With rev-vdW-DF2//r2SCAN+rVV10, we obtain for the removal of one surface atom as SiCl4(g) on H-terminated Si(110) (one H per top Si atom) with 3.2 HCl per nm² adsorbed (in-plane supercell area: 1.25 nm2) (remark: not checked against measurements; a rebuilt layer, which a real surface needn't reach; an upper bound) a removal energy (at the easiest site found, with any ligands taken from the surface) of 2.60 eV. With rev-vdW-DF2//r2SCAN+rVV10, we obtain for the removal of one surface atom as SiF3(g) on Si0.5Ge0.5(100)-(2×1), with one H on each dimer atom, after adsorbing 4.9 HF per nm² (in-plane supercell area: 1.23 nm2) (remark: not checked against measurements; a rebuilt layer, which a real surface needn't reach; an upper bound; one random arrangement of the alloy) a removal energy (at the easiest site found, with any ligands taken from the surface) of 3.01 eV.